Simulation summary

transition-state theory on r2SCAN+rVV10 gives the reaction WCl5 → WCl4* + Cl* at a full inhibitor layer of (dimethylamino)trimethylsilane (bound by SiMe3(NMe2) → SiC5H14N* + ½ H2; 2.0 per nm²) on W(110) (clean surface) (1.48 nm² supercell, gas pressure 10 Pa) (remark: not checked against measurements; from a constrained structure, not a true saddle; other bonds change too; the inhibitors move aside, over an unknown barrier; with estimated vibrations) a decadic logarithm of the reverse reaction rate constant, k in s⁻¹, at 400 °C of 8.4.
transition-state theory on optB88-vdW//r2SCAN+rVV10 predicts that the reaction O-H* + MoCl5 → O-MoCl4* + HCl on TiN(111) covered by a complete O layer continuing the N sublattice, with H on one third of the O atoms (0.93 nm² supercell, gas pressure 10 Pa) (remark: r2SCAN+rVV10 missed its lab check on sticking probabilities; the saddle may be that of another motion) has a decadic logarithm of the reverse reaction rate constant, k in s⁻¹, at 250 °C of 12.9 and a lg of the reactive collision probability at the surface at 250 °C of 0.0.
transition-state theory on optB88-vdW//r2SCAN+rVV10 predicts that the reaction C5H13O2Si* + H2O → C5H14O2Si + OH* at a full inhibitor layer of trimethoxy(propyl)silane (bound by Si(nPr)(OMe)3 → SiC5H13O2* + CH2O* + ½ H2; 2.0 per nm²) on Mo(110) (clean surface) (1.54 nm² supercell, gas pressure 10 Pa) (remark: r2SCAN+rVV10 missed its lab check on layers' densities and losses; other bonds change too; the saddle may be that of another motion) has a decadic logarithm of the reverse reaction rate constant, k in s⁻¹, at 250 °C of 7.2.
transition-state theory on optB88-vdW//r2SCAN+rVV10 gives the reaction Ru(PhEt)(Et-chd) → Ru(PhEt)* + Et-chd* (Ru(PhEt)(Et-chd) = (1-ethyl-1,4-cyclohexadiene)(ethylbenzene)ruthenium) at a full inhibitor layer of (dimethylamino)trimethylsilane (bound by SiMe3(NMe2) → SiC5H14N* + ½ H2; 1.9 per nm²) on Ru(0001) (clean surface) (1.57 nm² supercell, gas pressure 10 Pa) (remark: not checked against measurements; a spectator ligand has slipped on or left its metal; from a constrained structure, not a true saddle; the inhibitors move aside, over an unknown barrier; with estimated vibrations) a decadic logarithm of the reverse reaction rate constant, k in s⁻¹, at 250 °C of -14.3.